First-principles data

| Crystal | Space group | Method | Remark | Energy of mixing from TaNbWS6 and TaNbWSe6 in the Cm structure [meV/atom] |
|---|---|---|---|---|
| WNbTaSe₂S₄ | Cm | DFT-LDA | doubtful: it includes the strain energy of another functional's geometry | 8.885 |